Computed values

[CAM-B3LYP] MnBeZn2O4 (I-42m), -0.8% uniaxial strain along [110]: lowest q = 0 optical phonon frequency ν_opt (minus sign if imaginary) = 162.8 1/cm
[PET-OMat-S (machine-learned potential)] CaAg2Se2 (I4/mmm): lowest q = 0 optical phonon frequency ν_opt (minus sign if imaginary) = 37.04 1/cm
[PET-OMat-S+D3(BJ) (machine-learned potential)] As4Se3 (tetraarsenic triselenide) (Pnma): lowest q = 0 optical phonon frequency ν_opt (minus sign if imaginary) = 25.98 1/cm
[DFT-r2SCAN] Sr3SSe2 (P-3m1): lowest q = 0 optical phonon frequency ν_opt (minus sign if imaginary) = 79.66 1/cm, average κL at 300 K = 7.539 W m⁻¹ K⁻¹, in-plane (⊥ c) lattice thermal conductivity at 300 K = 7.611 W m⁻¹ K⁻¹, lattice contribution to the c-axis thermal conductivity at 300 K = 7.395 W m⁻¹ K⁻¹, Tr(κL)/3 at 300 K with zero isotopic mass variance = 7.734 W m⁻¹ K⁻¹
[DFT-PBEsol] BeZnTe2 (Pmn21), uniaxial strain ∥ [001]: +2.4%: lowest q = 0 optical phonon frequency ν_opt (minus sign if imaginary) = 51.34 1/cm, mean electronic dielectric constant ε∞ = 8.283, zero-frequency electronic refractive index (directional average) = 2.878
[DFT-PBEsol] CaCrMnP2 (I-4m2), -1.5% biaxial strain parallel to (100): lowest q = 0 optical phonon frequency ν_opt (minus sign if imaginary) = 205.2 1/cm
[DFT-PBEsol] CaPtP (I41md): lowest q = 0 optical phonon frequency ν_opt (minus sign if imaginary) = 87.30 1/cm, ρph(300 K) in the ab plane = 31.05 μΩ·cm, phonon-limited resistivity along the c axis at 300 K = 32.63 μΩ·cm, electron-phonon coupling parameter = 0.434, electron mean free path at 300 K = 6.350 nm
[DFT-PBEsol] BeZnCd4Se6 (Cm), fixed BeZnCd4S6 cell: lowest q = 0 optical phonon frequency ν_opt (minus sign if imaginary) = 15.85 1/cm, mean electronic dielectric constant ε∞ = 7.221, zero-frequency electronic refractive index (directional average) = 2.687
[SOGGA] stannite-type copper zinc germanium selenide: lowest q = 0 optical phonon frequency ν_opt (minus sign if imaginary) = 57.74 1/cm
[DFT-PBEsol] MgMoCl6 (R-3): lowest q = 0 optical phonon frequency ν_opt (minus sign if imaginary) = 98.95 1/cm
[DFT-HSE06] IrAgCu2 (P4/mmm), at a pressure of 10 GPa: lowest q = 0 optical phonon frequency ν_opt (minus sign if imaginary) = 97.22 1/cm
[DFT (LDA)] Pb2SiGe3 (Cm): lowest q = 0 optical phonon frequency ν_opt (minus sign if imaginary) = 44.39 1/cm